Computed values

## Hg3Zn3SeS3Te2 (#8)
HSE06 results
theoretical band gap: 0.90 eV

## yttrium orthoaluminate (#26)
LDA results
theoretical band gap: 4.42 eV

## InAlAsBi (#115), keeping the InAlAsSb lattice
M08-HX results
theoretical band gap: 2.30 eV

## Zr2CuB2 (#65)
LDA results
theoretical band gap: 0.00 eV

## PbSnSeS (#12)
HSE06 results
theoretical band gap: 0.23 eV

## TiWS2Te2 (#187), -2% [11-20] uniaxial strain
HSE06 results
theoretical band gap: 0.00 eV

## Li2InGaS4 (#82)
HSE06 results
theoretical band gap: 3.69 eV

## LiZn2GaPb (#119)
PBEsol results
theoretical band gap: 0.00 eV

## BeZn3S3Se (#160)
SOGGA results
theoretical band gap: 2.35 eV

## Bi3InS6 (#160), under biaxial strain of +3% in the (0001) plane
r²SCAN+D3(BJ) results
theoretical band gap: 0.94 eV

## Bi5SbWO12 (#1), under biaxial strain of +4.5% in the (010) plane
mTASK results
theoretical band gap: 3.37 eV

## calcium peroxide (#15)
BLYP+D3(BJ) results
theoretical band gap: 2.67 eV

## HfPtSi (F-43m)
PBE0 results
theoretical band gap: 2.39 eV

## Lu6In3PN2 (C2/m)
LDA results
theoretical band gap: 0.00 eV

## TiSiC2 (#186)
PBEsol results
theoretical band gap: 0.99 eV

## SrCoSi (#129)
TPSS results
theoretical band gap: 0.00 eV